Computed values

Ca3AlN3 (P2_1/c, #14), point defect Al_N, at (0.34, 0.07, 0.68) on a 4e lattice site by DD-RSH-CAM => transition level above valence band (+4/+3) 1.92 eV, transition level below conduction band (+4/+3) 2.12 eV, transition level above valence band (+3/+1) 2.52 eV, transition level below conduction band (+3/+1) 1.52 eV, transition level above valence band (-1/-2) 3.26 eV, transition level below conduction band (-1/-2) 0.77 eV
BaSbO(BO3) (Pnma), interstitial H, in the growth that favours it most by r²SCAN with HSE06 band edges => formation energy with Fermi level in mid gap 0.59 eV
Ge2AsS2 (C2/m, #12) by r²SCAN+rVV10 => exfoliation energy 16.4 meV/Å², exfoliation energy 41 meV/atom, exfoliation energy from a better stacking 19.9 meV/Å², layer states at Fermi level 0.18 per eV per atom, layer work function 5.13 eV
ZnAl2Te4 (I-4) by r²SCAN+rVV10 with HSE06 band edges => p type limit above valence band 0.50 eV, n type limit below conduction band 0.59 eV